zinc tungsten nitride (ZnWN2) [P63mc]; r2SCAN; crystal density 10.96 g/cc; decomposition energy (negative if stable) 26 meV/atom; E_coh 5.18 eV/atom